Simulation summary

Compound; Case; Theory; Remark; H − H(separated reactants) at 298 K [kJ mol⁻¹]
product complex of the gas-phase protolysis Rh(cod)Cp + PH3 → Rh(PH2)(cod) + CpH; "singlet; cod: 1,5-cyclooctadiene"; PW6B95-D3(BJ)//ωB97X-D3(BJ); not checked against measurements; 57.0
product complex for the gas-phase ligand-exchange reaction RhCl3 + BBr3 → RhBrCl2 + BBr2Cl; spin-zero state; ωB97M-V//ωB97X-D3(BJ); "not checked against measurements; a ground state's spin is unsure"; -120.6
the product complex of the gas-phase ligand exchange PtCl2(CO)2 + Al(N(CH3)2)3 → Pt(N(CH3)2)Cl(CO)2 + Al(N(CH3)2)2Cl; singlet; r2SCAN-D4//ωB97X-D3(BJ); not checked against measurements; -159.9
product complex of the gas-phase protolysis Ir(acac)(CO)2 + (CH3)3CNH2 → Ir((CH3)3CNH)(CO)2 + Hacac; "singlet; Hacac: acetylacetone (enol), acac: acetylacetonate"; PW6B95-D3(BJ)//ωB97X-D3(BJ); not checked against measurements; 91.3
reactant complex (RC) for the insertion reaction SnCl2 + GeH2 → Sn(GeH2Cl)Cl in the gas phase; spin-zero state; PW6B95-D3(BJ)//ωB97X-D3(BJ); not checked against measurements; -123.7
product complex for the gas-phase ligand-exchange reaction TaH2(CH3O)3 + SiH4 → TaH3(CH3O)2 + SiH3OCH3; spin-zero state; PBE0-D3(BJ)//ωB97X-D3(BJ); not checked against measurements; 17.3
gas-phase adduct of MoCl4 with SiHCl3 preceding oxidative addition to form MoH(SiCl3)Cl4; triplet spin state; r2SCAN-D4//ωB97X-D3(BJ); not checked against measurements; -7.3
product complex of the gas-phase protolysis MnCp2 + CH3OH → Mn(CH3O)Cp + CpH; sextet; ωB97M-V//ωB97X-D3(BJ); "not checked against measurements; a ground state's spin is unsure"; 9.0
product complex for the gas-phase ligand-exchange reaction SnH3Cl + AlH3 → SnH4 + AlH2Cl; spin-zero state; PBE0-D3(BJ)//ωB97X-D3(BJ); not checked against measurements; -109.3
product complex for the gas-phase ligand-exchange reaction In(C2H5)F2 + Zn(C2H5)2 → In(C2H5)2F + Zn(C2H5)F; spin-zero state; ωB97M-V//ωB97X-D3(BJ); not checked against measurements; -200.4
post-reaction adduct of the vapor-phase protonolysis Nb(N(CH3)2)5 + HI → Nb(N(CH3)2)4I + HN(CH3)2; spin-zero state; ωB97M-V//ωB97X-D3(BJ); not checked against measurements; -144.9
the reactant complex of the gas-phase protolysis Ga(C2H5)3 + CH3CH2OH → Ga(CH3CH2O)(C2H5)2 + C2H6; singlet; ωB97M-V//ωB97X-D3(BJ); not checked against measurements; -55.9
pre-reactive complex in the gas-phase reaction of GaF3 with HN(CH3)2 forming Ga(N(CH3)2)F2 and HF; spin-zero state; PW6B95-D3(BJ)//ωB97X-D3(BJ); not checked against measurements; -173.5
the reactant complex of the gas-phase abstraction Cu(Me-amd) + Cl → Cu(CH3NC(CH2)NCH3) + HCl; "doublet; Me-amd: N,N'-dimethylacetamidinate"; ωB97M-V//ωB97X-D3(BJ); not checked against measurements; -320.1
product complex for the gas-phase ligand-exchange reaction TiI4 + In(CH3)3 → Ti(CH3)I3 + In(CH3)2I; spin-zero state; PBE0-D3(BJ)//ωB97X-D3(BJ); not checked against measurements; -74.5
gas-phase adduct of RuH2(PF3)3 with CH3CH2I preceding oxidative addition to form RuH2(C2H5)I(PF3)3; spin-zero state; PBE0-D3(BJ)//ωB97X-D3(BJ); not checked against measurements; -113.3
reactant complex of the gas-phase reaction Mo(N(CH3)2)4 + C6H5OH → Mo(OC6H5)(N(CH3)2)3 + HN(CH3)2; "singlet; second reactant: a molecular model of a phenolic hydroxyl; surface modeled: an oxidised carbon mask, or a resist"; PW6B95-D3(BJ)//ωB97X-D3(BJ); not checked against measurements; -28.6
the reactant complex of the gas-phase abstraction Rh(EtCp)(cod) + CH3 → Rh(cyclo[C(CH2CH2)CHCHCHCH])(cod) + CH4; "doublet; cod: 1,5-cyclooctadiene"; ωB97M-V//ωB97X-D3(BJ); not checked against measurements; -3.3
an intermediate of the gas-phase ligand exchange Rh(hfac)(CO)2 + BH3 → RhH(CO)2 + BH2OC(CF3)(CHC(CF3)(O)); "singlet, with both the old and the new bonds; hfac: hexafluoroacetylacetonate"; PBE0-D3(BJ)//ωB97X-D3(BJ); not checked against measurements; -72.3
entrance-channel complex of the gas-phase InF3 + H2O2 → In(OOH)F2 + HF protolysis; spin-zero state; PBE0-D3(BJ)//ωB97X-D3(BJ); not checked against measurements; -92.5
the reactant complex of the gas-phase abstraction Rh(Me-amd)(CO)2 + Cl → Rh(CH3NC(CH3)NCH2)(CO)2 + HCl; "doublet; Me-amd: N,N'-dimethylacetamidinate"; PBE0-D3(BJ)//ωB97X-D3(BJ); not checked against measurements; -177.3
product complex for the gas-phase ligand-exchange reaction GeH4 + AlI3 → GeH3I + AlHI2; spin-zero state; PW6B95-D3(BJ)//ωB97X-D3(BJ); not checked against measurements; 18.4
gas-phase ligand-exchange intermediate (reactants W(CH3)3Br2 + Al(CH3)3, products W(CH3)4Br + Al(CH3)2Br); doublet, before the old bond breaks but after the new one forms; PW6B95-D3(BJ)//ωB97X-D3(BJ) (ωB97X-V for some structures); "not checked against measurements; strong spin-orbit coupling is left out"; -35.5
product complex of the gas-phase abstraction Cu(acac)2 + NH2 → Cu(CH3C(O)CHC(CH2)O)(acac) + NH3; "triplet; acac: acetylacetonate"; PBE0-D3(BJ)//ωB97X-D3(BJ); not checked against measurements; -86.3